Simulation summary

| crystal | space group | functional | remark | energy relative to the C2 ordering with 50% unlike pairs [meV per atom] |
|---|---|---|---|---|
| Hg2Ge2PAs3 | P1, #1 | HSE06 | doubtful: it includes the strain energy of another functional's geometry | 1.098 |